Simulation summary

[PET-MAD-S 1.6 (machine-learned potential)] ScInN2 [R-3m]: lowest optical phonon frequency at Γ (imaginary shown as negative) = 156.3 cm⁻¹
[PET-OMat-S (machine-learned potential)] tetragonal cesium superoxide [I4/mmm, No. 139], +1.2% biaxial strain in the (001) plane: lowest optical phonon frequency at Γ (imaginary shown as negative) = 92.42 cm⁻¹
[SevenNet-l3i5 (machine-learned potential)] monoclinic Au3Ag4In2 [C2/m, No. 12]: lowest optical phonon frequency at Γ (imaginary shown as negative) = 37.93 cm⁻¹
[r2SCAN meta-GGA] tetragonal ordered PbSnS0.5Se1.5 [P4mm, No. 99]: lowest optical phonon frequency at Γ (imaginary shown as negative) = -40.47 cm⁻¹
[PET-OMat-S (machine-learned potential)] Sr4Au3Sn [Pmm2]: lowest optical phonon frequency at Γ (imaginary shown as negative) = 27.94 cm⁻¹
[MACE-MPA-0 (machine-learned potential)] tetragonal BaFeO2H [P4/mmm, No. 123]: lowest optical phonon frequency at Γ (imaginary shown as negative) = 141.4 cm⁻¹
[r2SCAN meta-GGA] AlYCu2 [Fm-3m]: lowest optical phonon frequency at Γ (imaginary shown as negative) = 109.2 cm⁻¹
[MACE-MPA-0 (machine-learned potential)] Zr3Ti3Ga2 [P-6m2]: lowest optical phonon frequency at Γ (imaginary shown as negative) = 80.73 cm⁻¹
[MACE-MPA-0 (machine-learned potential)] rhombohedral Ni3AgCu2Al2 [R3m, No. 160]: lowest optical phonon frequency at Γ (imaginary shown as negative) = 75.38 cm⁻¹
[DFT (PBEsol)] Au3Sn4 [R-3m]: lowest optical phonon frequency at Γ (imaginary shown as negative) = 31.85 cm⁻¹
[PET-OMAD-S (machine-learned potential)] MgScS2 [R-3m]: lowest optical phonon frequency at Γ (imaginary shown as negative) = 203.8 cm⁻¹
[PET-OMat-S (machine-learned potential)] trigonal Au5Cu4Ge2Sb [P3m1, No. 156]: lowest optical phonon frequency at Γ (imaginary shown as negative) = 16.78 cm⁻¹
[DFT (PBEsol)] monoclinic PdS5 [C2/m, No. 12]: lowest optical phonon frequency at Γ (imaginary shown as negative) = -226.8 cm⁻¹
[r2SCAN+D3(BJ)] triclinic C10H6N2O4 [P-1, No. 2], at 4.5 GPa: lowest optical phonon frequency at Γ (imaginary shown as negative) = 71.02 cm⁻¹
[HSE12+SOC] orthorhombic BaAgNaSe2 [Cmme, No. 67]: lowest optical phonon frequency at Γ (imaginary shown as negative) = -106.0 cm⁻¹
[PET-OMAD-S (machine-learned potential)] monoclinic Cu3AgCd2Si2S8 [C2, No. 5]: lowest optical phonon frequency at Γ (imaginary shown as negative) = 42.93 cm⁻¹
[DFT (PBEsol)] cubic Li2CdTl [F-43m, No. 216]: lowest optical phonon frequency at Γ (imaginary shown as negative) = 109.3 cm⁻¹
[DFT (PBEsol)] cubic WInCl6 [F-43m, No. 216]: lowest optical phonon frequency at Γ (imaginary shown as negative) = -31.13 cm⁻¹
[PET-OMAD-S (machine-learned potential)] rhombohedral K2InScI6 [R3, No. 146]: lowest optical phonon frequency at Γ (imaginary shown as negative) = 16.49 cm⁻¹
[PET-OMAD-S+D3(BJ) (machine-learned potential)] monoclinic C2H8IN [C2/m, No. 12]: lowest optical phonon frequency at Γ (imaginary shown as negative) = 44.79 cm⁻¹
[HSE06 hybrid DFT] tetragonal AlTi4W5 [P4/mmm, No. 123]: lowest optical phonon frequency at Γ (imaginary shown as negative) = 37.49 cm⁻¹
[DFT (PBEsol)] rhombohedral CdHg2S2Se [R3m, No. 160]: lowest optical phonon frequency at Γ (imaginary shown as negative) = 23.35 cm⁻¹
[MACE-MPA-0 (machine-learned potential)] tetragonal CoNiAs [P4/nmm, No. 129]: lowest optical phonon frequency at Γ (imaginary shown as negative) = 63.40 cm⁻¹
[MACE-MPA-0 (machine-learned potential)] tetragonal Ru6SiSb [P4/mmm, No. 123]: lowest optical phonon frequency at Γ (imaginary shown as negative) = -94.20 cm⁻¹